First-principles data

| compound | space group | case | theory | remark | result | measured |
|---|---|---|---|---|---|---|
| In4LaY | F-43m | - | WC | - | heat of formation -0.5 eV atom⁻¹ | - |
| ZrTiHfS6 | Cm | - | HSE06+D3(BJ) | doubtful | CBM effective mass 0.64 m0 | - |
| V3P | Pm-3n | - | HSE06 hybrid DFT | - | heat of formation -0.8 eV atom⁻¹ | - |
| rutile titania | - | sheared by +1.8% between the [110] and [001] axes | LDA (VWN) | - | calculated electronic band gap 1.8 eV | unstrained TiO2 (rutile, P42/mnm): band gap 3.0 eV (direct) |
| BaAuCdGe2 | I-4m2 | - | DFT (PBEsol) | - | heat of formation -0.5 eV atom⁻¹ | - |
| ordered Al0.5Ga0.5SF | Pm | - | rVV10 | - | Γ-point frequency of the computational cell's topmost phonon branch 776.6 cm^-1; mixing enthalpy with respect to P3m1 GaSF and P3m1 AlSF 1.042 meV per atom | - |
| WRu3Co2 | P-6m2 | - | r2SCAN meta-GGA | - | heat of formation 0.2 eV atom⁻¹ | - |
| Ba2Cu3S5 | Cmmm | +2% biaxial strain in the (001) plane | PET-MAD-S 1.6 (machine-learned potential) | - | strain energy per atom 9.283 meV per atom; average in-plane stress (σxx + σyy)/2 (tensile > 0) 2.918 GPa | - |